When Al₃NiPt₂Hf₃(101̄0) surface (P6̄2m, No. 189) (film thickness 18.3 Å) is calculated with HSEsol (remark: doubtful: it includes the strain energy of another functional's geometry), the specific surface energy is 2.42 J m-2.

We ran Stillinger-Weber (force field) on the (100) surface of Cd4ZnS5 (Imm2) (8.1 Å film) and found that its specific surface energy is 0.95 J m-2.

When the (11-20) surface of CuPt-ordered Ga2PAs (R3m) (3.9 Å film) is calculated with DFT (LDA), the specific surface energy is 0.71 J m-2.

We ran HSEsol on the (110) surface of La3Ag4Sn2Ge2 (C2/m) (6.5 Å film) (remark: doubtful: it includes the strain energy of another functional's geometry) and found that its specific surface energy is 1.18 J m-2.

When AlNiTi₂(100) surface (I4/mmm, No. 139) (film thickness 8.2 Å) is calculated with DFT-HSE06 (remark: doubtful: it includes the strain energy of another functional's geometry), the specific surface energy is 1.90 J m-2.

We ran PET-MAD-S 1.6+D3(BJ) (machine-learned potential) on CdFrP(100) surface (P4/nmm, No. 129) (film thickness 20.2 Å) and found that its specific surface energy is 0.48 J m-2.

We ran rigid-ion Morse (force field) on Zr₃Ba₂O₈(110) surface (C2/m, No. 12) (film thickness 11.5 Å) and found that its specific surface energy is 1.26 J m-2.

We ran WC on FeAsTe(010) surface (P2₁/c, No. 14) (film thickness 9.1 Å) (remark: doubtful: it includes the strain energy of another functional's geometry) and found that its specific surface energy is 1.25 J m-2.

We ran DFT-PBEsol on ZnCd₅Te₆(101̄0) surface (P31m, No. 157) (film thickness 13.6 Å) and found that its specific surface energy is 0.24 J m-2.

When the (001) surface of NiCuAl (Cmcm) (5.7 Å film) is calculated with HSE12s (remark: doubtful: it includes the strain energy of another functional's geometry), the specific surface energy is 1.87 J m-2.

When CuAg₄(110) surface (P4/mmm, No. 123) (film thickness 8.1 Å) is calculated with SevenNet-0 (machine-learned potential), the specific surface energy is 0.91 J m-2.

We ran PET-OMat-S (machine-learned potential) on CuNiLa₂O₆(112̄0) surface (R3̄, No. 148) (film thickness 8.2 Å) and found that its specific surface energy is 0.78 J m-2.